Simulation summary

## BaPbGe₂O₆ (Fm3̄m)
SCAN results
enthalpy of formation: -2.0 eV/atom

## AgCuGa2 (I-4m2)
HSE results
near-Fermi-level density of states (DOS, window half-width ≈ 0.2 eV): 0.287 states/eV per atom
average Fermi velocity: 12.22 10⁵ m/s

## In₂Al₄P₅As (P3m1)
GGA-PBEsol results
average electron effective mass: 0.35 mₑ

## SrBO₃ (P1)
GGA-PBEsol results
VRH shear modulus G: 26.93 GPa
Hill-averaged Young's modulus: 69.65 GPa
Poisson's ratio (Voigt–Reuss–Hill average): 0.293
longitudinal wave velocity of the polycrystalline aggregate: 5.055 km s⁻¹
polycrystalline shear wave velocity: 2.734 km s⁻¹

## V₅Si (R3̄m)
GGA-PBEsol results
D_calc: 5.999 g/cm^3
average nearest-neighbor distance: 2.498 Å
a: 4.683 Å
cell parameter along the c axis: 12.36 Å
d_avg (V site to first-shell neighbours): 2.671 Å

## ordered K₀.₅Na₀.₅LiS (P4mm)
PET-MAD-S 1.6 (machine-learned potential) results
atomic volume: 20 Å3/atom

## Cu3AsS4 (P-43m)
LDA results
near-Fermi-level density of states (DOS, window half-width ≈ 0.4 eV): 0.364 states/eV per atom

## RbAuH₃ (I4/mmm)
optPBE-vdW results
reciprocal of the direction-averaged inverse hole effective mass: 0.426 mₑ
VRH shear modulus G: 10.05 GPa
Hill-averaged Young's modulus: 24.85 GPa
elastic modulus C11: 27.78 GPa
elastic modulus C12: 9.34 GPa
elastic modulus C13: 8.73 GPa